{"formula": "NiIn4", "sg": "I4/mmm", "xc": "DFT-PBEsol", "near-Fermi-level density of states (DOS, window half-width ≈ 0.2 eV) [states/eV per atom]": 0.484}
{"formula": "Hf2CN", "sg": "P4/mmm", "case": "-2.4% biaxial strain in the (001) plane", "xc": "PET-MAD-S 1.6 (machine-learned potential)", "V/N [Å3/atom]": 11.6}
{"formula": "PbSi5C5Sn", "sg": "Cm, monoclinic", "xc": "PET-OMat-S (machine-learned potential)", "wavenumber of the lowest-lying optical phonon at the Brillouin zone centre (negative if imaginary) [1/cm]": -42.60}
{"formula": "ZnMgSeTe", "sg": "P3m1, trigonal", "xc": "DFT-PBE", "average electron effective mass [m_e]": 0.10}